{"formula": "wurtzite GaN", "case": "Li_{Ga}–V_{N} center, charge 0, spin 1/2, about Cs symmetry, nucleus: Ga with 4 N at 1.94 to 1.97 Å, 3.08 Å from the atom with the most spin, mean of 2 alike", "xc": "HSE", "remark": "this charge is never the stable one", "quadrupole coupling eQVzz/h of ⁶⁹Ga [MHz]": 7.93, "field-gradient asymmetry η": 0.57, "net spin on the atom (in its Voronoi cell) [electrons]": 0.004, "net s spin on the atom (in its PAW sphere) [electrons]": 0.001, "net p spin on the atom (in its PAW sphere) [electrons]": 0.002, "net d spin on the atom (in its PAW sphere) [electrons]": 0.001}